monoclinic V2Fe2O7 (space group C2/m) by r2SCAN+U => electron effective mass m_n* (density of states) 6.8 m₀, conduction-band effective DOS at 300 K 4.5e+20 per cm³, E(next same-spin CB) − E(lowest CB) 0.01 eV, valence-band hole effective mass 7.6 m₀, m_dh* 7.5 m₀, valence-band effective DOS at 300 K 5.2e+20 per cm³
tetragonal AgCo2Ti2 (space group P4/mbm) by r2SCAN => reflectance at a wavelength of 450 nm 54 %, reflectance at a wavelength of 550 nm 54 %, reflectance at a wavelength of 633 nm 51 %, reflectance at a wavelength of 650 nm 52 %
tetragonal RuSmGe (space group P4/nmm) by r2SCAN => reflectance at a wavelength of 450 nm 45 %, reflectance at a wavelength of 550 nm 46 %, reflectance at a wavelength of 633 nm 42 %, reflectance at a wavelength of 650 nm 42 %
Ag7Au (space group Fm-3m) by r2SCAN => L* 98, CIE 1976 a* coordinate -5, CIELAB b* 11, chroma C* 12